| Compound | Symmetry | Functional | Mass density [g cm⁻³] | Nearest-neighbor distance averaged over all atoms [Å] | a-axis length [Å] | b lattice parameter [Å] | Unit-cell parameter c [Å] | Angle β between the conventional lattice vectors a and c [degrees] |
|---|---|---|---|---|---|---|---|---|
| monoclinic FeRu2Co5Ni2 | Cm | PBEsol | 10.13 | 2.455 | 15.27 | 2.521 | 5.922 | 105.5 |